{"compound": "4H-SiC", "system": "defect pair of Be on the Si site and vanadium on the Si site, 4H polytype, charge 0, spin 1/2, on the hexagonal site of Si and the quasi-cubic site of Si, about C1 symmetry, nucleus: Si with 4 C at 1.86 to 1.90 Å, 1.86 Å from the atom with the most spin, the highest in isotropic coupling's size of 3 such", "method": "HSE", "remark": "the isotropic part lacks core polarization", "²⁹Si A-tensor principal component of least magnitude [MHz]": 25.1, "²⁹Si principal hyperfine coupling constant (intermediate in magnitude) [MHz]": 28.1, "largest-magnitude principal value of the ²⁹Si hyperfine tensor [MHz]": 29.9}
{"compound": "diamond cubic Si", "space_group": "No. 227", "system": "Zn–Cr defect pair (Zn(Si)–Cr(i)), charge 0, spin 2, about Cs symmetry, nucleus: Si with 4 Si at 2.33 to 2.36 Å, 4.88 Å from the atom with the most spin", "method": "HSE", "remark": "the isotropic part lacks core polarization", "²⁹Si A-tensor principal component of least magnitude [MHz]": -8.52, "²⁹Si principal hyperfine coupling constant (intermediate in magnitude) [MHz]": -8.54, "largest-magnitude principal value of the ²⁹Si hyperfine tensor [MHz]": -10.8}